Computed values

r²SCAN+rVV10 gives the reaction Se-Se + HBr → Se-Br + H-Se of one molecule with one Se-Se bond in GeSe2 glass (at one 2.34 Å bond picked as typical, with the attacked Se bonded to 1 Se and 1 Ge, and the leaving Se to 1 Se and 1 Ge at an angle of 102° to the bond, with the molecule beside it, before it reacts) (remark: a learned potential made the glass) a Bader charge of the attacked Se of -0.24 e, a Bader charge of the leaving Se of -0.20 e, a Bader charge of the molecule's Br of -0.29 e and a Bader charge of the transferred H of 0.19 e.